DFT results

formula & case & theory & remark & mean polar displacement of Mg along c [Å] & ionic polarization from formal charges [μC/cm²] \\
\hline
B1 MgO with 6 substitutional Be on the Mg sublattice per 16-formula-unit supercell & zero-stress geometry in P1, lowest-energy atomic arrangement found, axes chosen so that a$_{pc}$ ≤ b$_{pc}$ ≤ c$_{pc}$ & r2SCAN+rVV10 & not checked against measurements; the rock-salt cell is probably only metastable; the rock-salt cell is far from its ideal form; includes local shifts around the defects & 0.119 & 32.5 \\